DFT results

missing O atom near the interface of an Al₂SiO₅ film on GaN(0001), 4.8 Å into amorphous Al₂SiO₅ from interface 2 (N face, (000-1), of GaN), site bonded to 3 Al by hybrid DFT (HSE06) (remark: one site in one model; shallow levels aren't counted; includes a wider rearrangement of the stack; a lower structure may be missing) → stable charge across the gap of GaN 2 e
interstitial H in the near-interface region of the Si₃N₄/GaN(1-100) system, depth of 3.4 Å in amorphous Si₃N₄ from interface 2, 1 N neighbor(s) in charge state +1, 1 Si neighbor(s) in charge state -1 by TASK (remark: one site in one model; shallow levels aren't counted) → stable charge across the gap of GaN 1 e
an O vacancy near the interface of HfO2 on GaN(0001), 1.9 Å into the amorphous HfO2 from interface 2, the N face, (000-1), of GaN against HfO2, at a site bonded to 2 Hf by TASK (remark: one site in one model; shallow levels aren't counted; a nearby site is lower; a lower state of another sort isn't counted; includes a wider rearrangement of the stack; a lower structure may be missing) → stable charge across the gap of GaN 2 e
N_3≡Zn configuration, Zn substituting for the dangling-bond Ga, near the interface of SiO₂ on the polar GaN faces, SiO₂/GaN interface 1, gallium-polar (0001) orientation of the GaN, 0.7 Å into the GaN by DFT (r2SCAN) (remark: one site in one model; shallow levels aren't counted) → stable charge across the gap of GaN 0.00 e